Calculated properties

We ran r2SCAN+rVV10 on the band of the antisymmetric N-H stretch of NH2 bonded to Si (4 modes per cell) on (2×1)-reconstructed Si(100) surface with each dimer capped by one NH2 and one H and all NH2 on the same side of the row (cell area 1.2 nm²) and found that its intensity-weighted mean harmonic frequency is 3567 cm⁻¹, its Morse-estimated fundamental ν_01 is 3408 cm⁻¹ and its harmonic wavenumber after deuteration (H → D) is 2628 cm⁻¹. When gaseous InCpMe (name: (cyclopentadienyl)(methyl)indium) is calculated with ωB97M-V//ωB97X-D3(BJ) (remark: not checked against measurements), the vertical IP is 6.61 eV, the adiabatic ionization energy is 5.78 eV, the EA (vertical) is 1.04 eV, the adiabatic electron affinity including structural rearrangement of the anion is 1.81 eV and the VDE of the rearranged anion is 2.48 eV. We ran LDA on r2SCAN+rVV10 geometries on a free-standing (101) film of 12 cation layers cut from polar orthorhombic (Pca21) HfO2 (polar axis c, with 3 H2O taken up on each face and 1 × (H⁺ taken off on the positive face and H⁺ added on the negative face) per 36 Å² cell) (remark: not checked against measurements) and found that its surface energy σ (mean of both faces, relative to the crystal and free H2O at 0 K) is -0.4 J m-2, its E_rel w.r.t. monoclinic P21/c bulk and H2O(g) at 0 K is -35.4 meV per cation, its energy of the uncleaved crystal above the bulk monoclinic phase (space group P21/c) is 48.6 meV per cation and its cumulative H2O adsorption energy per cell on the initially bare film (negative if energetically favoured) is -12.745 eV. We ran scalar-relativistic r2SCAN on an isolated pair of neutral K and Cr atoms (lowest electronic state found, spin-unrestricted) and found that its N_α − N_β at R = 0.5 Å is 1, its N_α − N_β at R = 0.6 Å is 1, its N_α − N_β at R = 0.7 Å is 1, its N_α − N_β at R = 0.8 Å is 1, its N_α − N_β at R = 0.9 Å is 1 and its N_α − N_β at R = 1 Å is 3.